Simulation summary

LDA gives TaNbFe$_{4}$Pt$_{2}$ (P4/mmm) (1 + 1 superlattice) a DOS within ~0.4 eV of E$_{F}$ of 0.966 states/eV per atom, a near-E$_{F}$ spin polarization of -45.75 % and a largest local magnetic moment (spin contribution) of 1.506 μB.

HISS predicts that MoWFe$_{2}$Pt$_{4}$ (P4/mmm) (1 + 1 superlattice) has a theoretical VBM–CBM gap of 0.0 eV.

Experimentally, CdSe (F-43m) has a band gap of 1.7 eV (sphalerite, 300 K, direct). HSE predicts that zinc-blende cadmium selenide has a theoretical VBM–CBM gap of 1.2 eV.

DD-PBE0 predicts that CsRbC$_{2}$N$_{2}$ (Pm) (1 + 1 superlattice) has a 50th-percentile optical transition energy of 15.02 eV.

PET-MAD-S 1.6 (machine-learned potential) gives AlSiP (P3m1) an enthalpy of formation of -0.4 eV atom⁻¹.

GGA-PBEsol gives IrIn$_{2}$Sn$_{2}$ (P4/nbm) (2 + 2 superlattice) an enthalpy of formation of -0.2 eV atom⁻¹.

revM06 predicts that SnGeS$_{2}$ (P2$_{1}$/c) (2 + 2 superlattice) has a theoretical VBM–CBM gap of 3.0 eV.

vdW-DF2 gives Fe$_{3}$CoPdPt (P2/m) (1 + 1 superlattice) a DOS within ~0.4 eV of E$_{F}$ of 0.821 states/eV per atom, a near-E$_{F}$ spin polarization of -29.89 % and a largest local magnetic moment (spin contribution) of 2.717 μB.

r²SCAN predicts that ZrSe (Cmcm) has a ρ of 7.073 g cm⁻³, an average distance from each atom to its closest neighbor of 2.755 Å, a cell length a of 3.521 Å, a lattice constant b of 6.109 Å, a c of 7.430 Å and an average distance from Se to its 6 nearest neighbors of 2.755 Å.

PET-OMat-S (machine-learned potential) gives HfZrN$_{2}$ (P6$_{3}$/mmc) a G$_{VRH}$ of 159.1 GPa, a VRH Young's modulus of 389.9 GPa, an elastic tensor component C$_{11}$ of 452.4 GPa, an elastic tensor component C$_{12}$ of 136.5 GPa, an elastic tensor component C$_{13}$ of 129.0 GPa and an elastic tensor component C$_{33}$ of 436.4 GPa.

LDA gives TaNbRu2Co2Al2 (P-4m2) (1 + 1 superlattice) a net magnetization of 0.1 Bohr magnetons per atom.

When NbSe2 (trigonal prismatic polymorph) is measured, the band gap is 0 eV (a metal, no gap). HSE12 gives 3R-niobium diselenide (R3m) a theoretical VBM–CBM gap of 0.0 eV.

PET-MAD-S 1.6 (machine-learned potential) predicts that Cd3S2Se (Cc) has a V/N of 26 A^3/atom.

rVV10 predicts that a sheet of silicon disulfide (SiS$_{2}$) (two layers, parallel, S over S) has an interlayer binding energy of the bilayer of 0.241 J/m^2.

PBEsol+DMFT predicts that TaNbSe$_{2}$S$_{2}$ (Cm) (1 + 1 superlattice) has a maximum PM-phase persistent d-shell moment of 0.161 μB, a largest instantaneous d-shell magnetic moment of 1.691 μB and a mass enhancement factor of 1.069.

PET-OMAD-S (machine-learned potential) predicts that TiTaRe$_{2}$Mo$_{2}$ (Imm2) (1 + 1 superlattice) has an enthalpy of formation of -0.1 eV atom⁻¹.